First-principles data

Q: What does DFT (r2SCAN) give for a free-standing 5.1 nm thick (0001) film of Ti (space group P63/mmc) (22 atomic layers) (remark: magnetic here, unlike the bulk, perhaps spuriously; functionals differ widely on its moments)?
A: The highest atom-resolved magnetic moment is 0.91 μB, the minimum local magnetic moment (negative if antiparallel to the largest) is -0.91 μB and the net magnetic moment per 22-atom cell (sum of atomic moments) is 0.00 μB.